Computed values

compound & symmetry & system & method & remark & initial-state ΔBE(As 3d) vs. defect-free crystal (single atom at r = 0.8 Å from defect center) [eV] & initial-state ΔBE(As 3d) vs. defect-free crystal (single atom at r = 2.3 Å from defect center) [eV] & initial-state As 3d BE shift vs. the perfect crystal (avg. of 3 atoms, 4.0 Å from defect center) [eV] & initial-state As 3d BE shift vs. the perfect crystal (avg. of 3 atoms, 4.2 Å from defect center) [eV] \\
\hline
zinc-blende GaAs & F-43m & As on Ga's site next to interstitial H, charge +1 & DFT-r2SCAN & such values missed their lab check; one k-point can split like atoms by about 0.3 eV & 0.19 & 1.42 & 0.74 & 0.12 \\